* orthorhombic CsErCdTe₃ (Cmcm), vacancy on the Cd sublattice: HSE06 (remark: 4f levels left out) trap level Et − Ev (2−/0) 0.69 eV, trap depth Ec − Et (2−/0) 1.51 eV
* orthorhombic SZO (SrZrO₃) (Pnma), Pr incorporated on the Sr sublattice: r2SCAN with HSE06 band edges (remark: further charges may be stable; 4f levels left out) trap level Et − Ev (0/+) 5.30 eV, trap depth Ec − Et (0/+) 0.01 eV
* perovskite barium zirconium sulfide (Pnma), La incorporated on the Ba sublattice: HSE06 trap level Et − Ev (0/+) 1.81 eV, trap depth Ec − Et (0/+) 0.00 eV
* triclinic Ba₃Si₂B₆O₁₆ (P-1), F incorporated on the O sublattice, site 2i at 0.2 0.32 0.99: r2SCAN with HSE06 band edges trap level Et − Ev (−/+) 4.72 eV, trap depth Ec − Et (−/+) 2.65 eV
* 3R-molybdenum sulfide selenide (R3m), F incorporated on the S sublattice: r2SCAN+rVV10 with HSE06 band edges trap level Et − Ev (0/+) 0.76 eV, trap depth Ec − Et (0/+) 0.60 eV, trap level Et − Ev (−/0) 1.26 eV, trap depth Ec − Et (−/0) 0.10 eV
* monoclinic ZrO2 (P21/c), C on O's site next to Ta on Zr's site: HSE06 trap level Et − Ev (−/5+) 2.69 eV, trap depth Ec − Et (−/5+) 2.51 eV
* monoclinic BaPd(SO₄)₂ (C2/m), F incorporated on the O sublattice, site 4i at 0.36 0 0.03: r2SCAN with HSE06 band edges trap level Et − Ev (0/+) 2.16 eV, trap depth Ec − Et (0/+) 1.17 eV, trap level Et − Ev (−/0) 2.22 eV, trap depth Ec − Et (−/0) 1.11 eV
* Y2ScInS6 (R3), Sn on In's site: HSE06 (remark: further charges may be stable) trap level Et − Ev (−/+) 1.74 eV, trap depth Ec − Et (−/+) 0.90 eV